DFT results

With r2SCAN, we obtain for La2Ni2Ga (Immm, No. 71) a 450 nm reflectance of 56 %, a 550 nm reflectance of 57 %, a 633 nm reflectance of 58 % and a 650 nm reflectance of 57 %.
With r2SCAN, we obtain for recoil-free γ-ray resonance absorption by neptunium-237 in NpAu2Si2 (I4/mmm, No. 139) a Np isomer shift δ (vs. NpAl2) of 27 mm/s.
Calculations on CaEu(OH)2Br2 (P3m1, No. 156) with r2SCAN yield a hole eff. mass (ab plane) of 13 m0.
Calculations on TaFe2Pd (P4/mmm) with r2SCAN yield an unscreened free-carrier plasma energy ħω_p of 4.08 eV, a lowest plasmon energy of 15.22 eV, a solar-weighted absorptance of an optically thick sample of 43 %, a visible transmittance T_vis at a film thickness of 10 nm of 11 %, a width of the hyperbolic frequency range of 0.00 eV and an absorptive part ε_2 of the interband dielectric function averaged from 800 to 2500 nm of 27.
With r2SCAN, we obtain for K2EuNb5O15 (Pbam, No. 55) a second-order elastic constant C11 of 279 GPa, a second-order elastic constant C12 of 80.2 GPa, a second-order elastic constant C13 of 79.5 GPa, a second-order elastic constant C22 of 285 GPa, a second-order elastic constant C23 of 99.8 GPa and a second-order elastic constant C33 of 373 GPa.
With r2SCAN, we obtain for ScZrSn2 (P2/c, No. 13) a d_NN(Sc–Sn) of 2.92 Å and a d_NN(Zr–Sn) of 2.93 Å.
Calculations on SrY2Ge2 (P4/mbm) with r2SCAN yield an average Bader volume per Y atom of 22.0 Å³, an average Bader volume per Sr atom of 19.9 Å³ and an average Bader volume per Ge atom of 33.4 Å³.
With r2SCAN, we obtain for LiScIn4S8 (R3m, No. 160) a volume per atom of 22.4 Å^3/atom.
With r2SCAN, we obtain for Ti4Co7Si6 (Im-3m, No. 229) (remark: metallic, and in good metals electrons carry most of the heat) a κ_e (Wiedemann–Franz, 300 K) of 4.3 W/(m K), a bulk-to-shear modulus ratio of 1.57, a v_l of 7.82 km s⁻¹, a transverse acoustic velocity of 4.59 km s⁻¹, a Debye velocity of 5.08 km s⁻¹, a Debye characteristic temperature of 660 K and an amorphous limit of the lattice thermal conductivity of 1.8 W/(m K).
Calculations on YScH2Cl4 (P-6m2, No. 187) with r2SCAN+rVV10 yield a main component V_zz of the EFG tensor at Y of 5.85 ×10²¹ V/m², an Y quadrupolar asymmetry parameter η_Q of 0.00, a main component V_zz of the EFG tensor at Sc of 2.32 ×10²¹ V/m², a Sc quadrupolar asymmetry parameter η_Q of 0.00, an absolute value of the nuclear quadrupole coupling constant of scandium of 12.4 MHz and a maximum scandium nuclear quadrupole resonance (NQR) frequency of 2.65 MHz.
Calculations on NdMo6S8 (R-3) with r2SCAN yield a compression modulus of 92 GPa.
With r2SCAN, we obtain for Ti4RhC2Se (P-6m2, No. 187) an absorptive part ε_2 of the interband dielectric function averaged from 800 to 2500 nm of 39.
Calculations on Mg4AuGe (P4/mmm, No. 123) with r2SCAN yield a density of states at the Fermi energy of 0.32 per eV per atom.
With r2SCAN+U, we obtain for MgFeAlCr3O8 (P1, No. 1) a band gap pressure coefficient of 4.2 meV/GPa, a calculated V(dE_g/dV) of -0.81 eV, a calculated derivative of the smallest direct gap with respect to ln V of -0.84 eV, a logarithmic derivative of the magnetic moment with respect to volume of 0.18 and a modulus of hydrostatic compression of 192 GPa.
Calculations on ScTaRuIr (F-43m) with r2SCAN yield a magnetic polarization J of 0.11 T and a spin polarization P at the Fermi energy of 52 %.
Calculations on C12H11ClN2O (P21, No. 4) with r2SCAN+rVV10 shifted to the HSE06 gap yield a direct optical absorption onset E_onset at 1 μm⁻¹ of 4.22 eV, a calculated E_onset − E_g of 0.01 eV, a direct optical absorption onset E_onset at 10 μm⁻¹ of 4.26 eV, an α_direct at λ = 589 nm of 0.00 per μm and a limiting efficiency of a 0.5-micrometre-thick solar cell based on the direct absorption spectrum of 0.0 %.
With r2SCAN+rVV10, we obtain for Li2UGeTe4 (P2/m, No. 10) a volume per atom of 27.8 Å^3/atom.
Calculations on In (Cmcm) with r2SCAN yield an absorption cross section per unit volume of a small sphere in water from 400 to 700 nm of 3.8 μm²/μm³ and an absorption cross section per unit volume of a small sphere in water from 700 to 1350 nm of 1.0 μm²/μm³.
With r2SCAN, we obtain for YCu2As2O4Se2 (C2/m) a width of the hyperbolic frequency range of 0.71 eV and an absorptive part ε_2 of the interband dielectric function averaged from 800 to 2500 nm of 2.0.
With r2SCAN+rVV10, we obtain for CsCmTe2 (R-3m, No. 166) a CBM effective mass of 0.53 m0.
Calculations on Zr3Ti3NiSb2 (P-62m, No. 189) with r2SCAN yield a Zr 4d electron count per atom (filled states) of 3.3, a normalized first moment of the occupied Zr 4d projected density of states about E_F of -1.89 eV, a Ti 3d electron count per atom (filled states) of 2.9, a normalized first moment of the occupied Ti 3d projected density of states about E_F of -1.38 eV, a Ni 3d electron count per atom (filled states) of 8.7 and a normalized first moment of the occupied Ni 3d projected density of states about E_F of -2.56 eV.
Calculations on CsKNbSe2S (C2/m, No. 12) with r2SCAN+rVV10 yield a formation energy of -1.35 eV/atom.
With r2SCAN+rVV10, we obtain for Sr3ThS7 (Imm2, No. 44) a formation energy of -1.99 eV/atom.
With r2SCAN+rVV10, we obtain for Ru(SO4)2 (C2/m, No. 12) a second-order elastic constant C11 of 23.3 GPa, a second-order elastic constant C12 of 15.3 GPa, a second-order elastic constant C13 of 11.2 GPa, a second-order elastic constant C22 of 20.0 GPa, a second-order elastic constant C23 of 16.7 GPa and a second-order elastic constant C33 of 164 GPa.